DFT results

The (010) surface of MoPt2Si3 [Pmc21] (ending in Pt over Si) was studied in r²SCAN, where its vertical relaxation of surface platinum (negative towards the centre of the slab) equals -0.25 Å.
a (001)-oriented AlCuPt2 surface [P4/mmm] (half a plane of CuAl termination above 2 Pt) was studied in r²SCAN, where its vertical relaxation of surface copper (negative towards the centre of the slab) equals -0.24 Å and its vertical relaxation of surface aluminum (negative towards the centre of the slab) equals -0.31 Å.